HSE06 predicts that Ca$_{2}$VO$_{4}$ (I4/mmm, tetragonal) has a heat of formation of -2.9 eV/atom.